First-principles data

| formula | system | method | remark | weakening of adsorption relative to the clean surface (positive if weaker) [eV] |
|---|---|---|---|---|
| COOH coadsorbed with acac on Ir(211) (acac preadsorbed at 1.6 nm⁻²) | 1.82 nm² cell, acac: acetylacetonate | r2SCAN+rVV10//rev-vdW-DF2 | the same calculation in rev-vdW-DF2 missed its lab check on clean surfaces; the layer has a lower arrangement that the search missed; the search may have missed a lower arrangement of the layer; the clean surface's cell may differ in width | -0.11 |
| O adatom on acetylacetonate-covered Mo(321) (1.8 ligands nm⁻²) | 1.67 nm² cell, acac: acetylacetonate | rev-vdW-DF2 | this method missed its lab check on clean surfaces; the layer has a lower arrangement that the search missed; the clean surface's cell may differ in width | -0.10 |
| N2H4 adsorbed on Rh(211) precovered with 1.7 (MeCp) per nm² | 1.78 nm² cell | RPBE//rev-vdW-DF2 | the same calculation in rev-vdW-DF2 missed its lab check on clean surfaces; the layer has a lower arrangement that the search missed; the clean surface's cell may differ in width | 0.18 |
| HCOOH on Ru(10-15) precovered with 1.8 ethylbenzene molecules per nm² | 1.69 nm² cell, PhEt: ethylbenzene | RPBE//rev-vdW-DF2 | the same calculation in rev-vdW-DF2 missed its lab check on clean surfaces; an adsorbed state may be short-lived; the clean surface's cell may differ in width | 0.20 |